Calculated properties

unsupported (101) nanosheet comprising 6 cationic layers of t-ZrO₂ (P42/nmc), Miller indices referred to the 3.6 × 3.6 × 5.2 Å cell, 2 H₂O per face, 2 Gd_Zr + 1 V_O per 45 Å² surface cell, dopants in the middle layers / PBEsol on r²SCAN+rVV10 geometries (remark: not checked against measurements; sensitive to the arrangement of H) / magnitude of the change on doping in the vacuum-level step: 0.33 eV
the reaction Ta(CH3NCH2)(N(CH3)2)4* → Ta(N(CH3)2)4* + CH3NCH2* on N-terminated ε-TaN(10-11) / r²SCAN+rVV10//rev-vdW-DF2 (remark: the same calculation in rev-vdW-DF2 missed its lab check) / activation barrier from the adsorbed reactant: 0.27 eV